Calculated properties

Calculations on Si3GeC2 [Cc] (-1.2% biaxial strain in the (001) plane) with DFT (r2SCAN) yield a lattice constant a of 5.739 Å, a lattice constant b of 9.964 Å, a lattice constant c of 5.744 Å, a density of 3.856 g/cm³, a mean distance to the nearest neighbour of 1.964 Å and a shortest distance from Si to its first shell of neighbours of 1.892 Å.